rMS-RPBEl run on Yb2AgPtSb2 (space group P-4m2) (remark: doubtful) finished: density of states within about 0.4 eV of the Fermi level = 0.419 states/eV per atom
r²SCAN run on ScRhAu2 (space group P4/mmm) (remark: doubtful) finished: mean Fermi velocity = 4.815 10⁵ m/s